When orthorhombic CdNaF<sub>3</sub> (space group Pnma) is calculated with HSE06, the calculated minimum direct band gap is 5.34 eV. When hexagonal ThRb<sub>2</sub>F<sub>6</sub> (space group P-62m) is calculated with HSE06, the calculated minimum direct band gap is 8.80 eV and the calculated electronic band gap E<sub>g</sub> with SOC included is 8.63 eV. We ran PBEsol on tetragonal BiSbO<sub>3</sub> (space group P4<sub>1</sub>) and found that its calculated minimum direct band gap is 2.24 eV. We ran r2SCAN on CaGeO3 wollastonite (space group P-1) and found that its calculated minimum direct band gap is 4.42 eV.